DFT results

amorphous InGaZnO_x (In/Ga/Zn molar ratio 2/1/2), Zn atom (bonded to 3 O; to 4 O without the defect; 1.49 Å from the defect) at an O vacancy (charge 0; the missing O was bonded to 1 In, 1 Ga and 2 Zn; nearest metals Zn at 1.5 Å, Ga at 1.7 Å, In at 1.9 Å, Zn at 2.6 Å and Zn at 3.6 Å) / r2SCAN meta-GGA (remark: not checked against measurements; a learned potential made the glass; with the core hole its sign may differ) / Zn 1s binding energy shift without final-state effects, relative to the Zn average in the defect-free film: 0.91 eV / initial-state chemical shift of the Zn 1s XPS binding energy from the same atom's defect-free value: 1.11 eV
reaction Ru(PhEt)* → Ru* + PhEt* on Ru(10-11), PhEt: ethylbenzene / RPBE//rev-vdW-DF2 (remark: close to its periodic image, so may depend on the cell's size; DFT didn't follow the whole path) / forward activation barrier from the adsorbed reactant: 1.69 eV
4H-silicon carbide [P63mc, hexagonal], Mo substituting for C (MoC), polytype 4H, h site, charge q = +2, relaxed off-site into a configuration resembling Mo_i–V_C, free-carrier scattering omitted, defect density 1e20/cm³ / r²SCAN + T-matrix and Boltzmann transport (remark: this method missed its lab check on dopants that give free carriers) / mean phonon-defect scattering rate at 2 THz (mass perturbation only): 0.78 ns⁻¹ / mean phonon-defect scattering rate at 3 THz (mass perturbation only): 5.5 ns⁻¹ / mean phonon-defect scattering rate at 4 THz (mass perturbation only): 31 ns⁻¹ / mean phonon-defect scattering rate at 6 THz (mass perturbation only): 360 ns⁻¹ / mean phonon-defect scattering rate at 8 THz (mass perturbation only): 93 ns⁻¹ / mean phonon-defect scattering rate at 12 THz (mass perturbation only): 71 ns⁻¹
hydroxylated α-cristobalite SiO2(101) with 4.9 single silanols per nm², reaction O-Hf(NEtMe)3* + HCOOH → O-Hf(NEtMe)2(O2CH)* + HNEtMe (co-reactant's ligand exchange; following O-H* + Hf(NEtMe)4 → O-Hf(NEtMe)3* + HNEtMe; the grafted Hf is bonded to one O and one OH of the surface), 1.63 nm² surface cell / transition-state theory on RPBE//r²SCAN+rVV10 (remark: r2SCAN+rVV10 missed its lab check on barriers; a higher saddle may lie on the way; a lower path may exist; the saddle may be that of another motion) / base-10 logarithm of the per-site rate (s⁻¹, per free site) of barrier crossing from the gas at 1 Torr and 100 °C: -5.7 / base-10 logarithm of the per-site rate (s⁻¹, per free site) of barrier crossing from the gas at 1 Torr and 200 °C: -4.4 / base-10 logarithm of the per-site rate (s⁻¹, per free site) of barrier crossing from the gas at 1 Torr and 300 °C: -3.6 / base-10 logarithm of the per-site rate (s⁻¹, per free site) of barrier crossing from the gas at 1 Torr and 400 °C: -3.0
P42/nmc-phase ZrO2 whose cation sites are 3.12% Sc and whose anion sites are 1.56% F, unstressed, disorder represented by a single Zr31ScO63F quasirandom cell / r²SCAN+rVV10 (remark: not checked against measurements) / calculated bandgap (counting any defect levels): 4.6 eV
amorphous In-Ga-Zn oxide (In:Ga:Zn = 2:1:3), Zn atom (bonded to 4 O; to 5 O without the defect; 2.34 Å from the defect) at interstitial H (charge +1; as a hydroxyl; nearest metals Zn at 2.3 Å, Zn at 2.3 Å, Zn at 2.7 Å, Zn at 2.7 Å and Ga at 2.8 Å) / r2SCAN meta-GGA (remark: not checked against measurements; a learned potential made the glass; without the cell's charged background, about 0.2 eV higher per unit of positive charge; with the core hole its sign may differ) / Zn 1s binding energy shift without final-state effects, relative to the Zn average in the defect-free film: -0.29 eV / initial-state chemical shift of the Zn 1s XPS binding energy from the same atom's defect-free value: 0.14 eV
amorphous MoO3 with 4.1 OH per nm² (a model of molybdenum's native oxide), reaction Ru(tmm)(CO)3 → Ru(tmm)(CO)2* + CO (Ru(tmm)(CO)3 = tricarbonyl(trimethylenemethane)ruthenium) at a full inhibitor layer of (dimethylamino)trimethylsilane (bound by SiMe3(NMe2) + H* → SiC3H9* + C2H7N; 2.7 per nm²), 1.46 nm² cell, gas at 10 Pa / transition-state theory on r²SCAN+rVV10 (remark: not checked against measurements; one patch of a glass that a learned potential made; with estimated vibrations) / Arrhenius parameter Ea for the rate constant from the adsorbed state at 250 °C: 2.00 eV / log10(A / s⁻¹) for the reaction from the adsorbed state at 250 °C: 13.5 / log10 of the rate constant from the adsorbed state in s⁻¹ at 250 °C: -5.8 / log10 of the reverse rate constant in s⁻¹ at 250 °C: 10.7 / activation energy from the local Arrhenius slope for gaseous product desorption at 250 °C: 0.17 eV / log10 of the product desorption prefactor in s⁻¹ (250 °C): 13.9
V_O with added N near the a-Al2O3/a-SiO2 interface, distance from interface 1 into the amorphous Al2O3: 1.2 Å / HISS (remark: one site in one model; not checked against measurements) / nitrogen binding energy (positive when bound, relative to the free atom) for a charge-conserving reaction at q = 0: 6.34 eV / energy gain on capture of a free N atom (positive if bound), Fermi level at the a-Al2O3 conduction band minimum: 9.82 eV